DFT results

| Compound | Symmetry | Case | Functional | Remark | E$_{form}$ [eV] |
|---|---|---|---|---|---|
| YCu4Ga | Cmmm | neutral Cu vacancy (6-fold site), 36-atom cell, from the pure elements | DFT-r2SCAN | - | 0.93 |
| Al8P2As3Sb3 | Cm | neutral Al vacancy (site 1 of 8), 32-atom cell, from the pure elements | vdW-DF2 | doubtful: it includes the strain energy of another functional's geometry | 2.24 |